beta1-ZnNi in P4/mmm, #123, (110) surface plane, 3.8 Å film by DFT-PBEsol => work function 4.53 eV
ZnYNaN2 in I4mm, #107, (100) surface plane, 7.1 Å film by DFT-PBE => work function 2.94 eV